Simulation summary

| formula | symmetry | case | functional | result |
|---|---|---|---|---|
| purple plague (AuAl2) | No. 225 | - | optB88-vdW | lowest optical-branch frequency at the BZ center (negative for an imaginary mode) 207.8 1/cm |
| Na3Cl2Br | P-6m2 | +3% biaxial strain in the (0001) plane, other dimensions held | GGA-PBEsol | average nearest-neighbor distance 2.903 Å; distance from chlorine to the closest atom in its first coordination shell 2.878 Å; maximum distance from Cl to its first-shell neighbors 2.940 Å |